Computed values

Crystal, Symmetry, Theory, Remark, Result, measured
LuBiO4, P2/c, hybrid DFT (HSE06), -, ε∞ 5.18; n 2.28; birefringence 0.111; normal-incidence reflectivity from ε∞ 0.152; αe 10.5 Å³ per formula unit, -
HfTiO4, P2_12_12, hybrid DFT (HSE06), -, ε∞ 5.00; n 2.24; birefringence 0.100; normal-incidence reflectivity from ε∞ 0.146; αe 9.20 Å³ per formula unit, "HfTiO4 (orthorhombic, Pbcn): refractive index 2.2 (film, at 550 nm, annealed, XPS Hf:Ti 0.38:0.62)"
BaCaZnSb2, Cmc2_1, r²SCAN and r²SCAN+rVV10, -, ε∞ 11.1; ionic dielectric constant 7.19; n 3.33; birefringence 0.080; normal-incidence reflectivity from ε∞ 0.290; αe 28.6 Å³ per formula unit, -
BaSi2O2N2, Pbcn, DFT (r2SCAN), has imaginary modes, ε∞ 3.59; ionic dielectric constant 15.7; n 1.89; birefringence 0.049; normal-incidence reflectivity from ε∞ 0.095; αe 10.3 Å³ per formula unit, -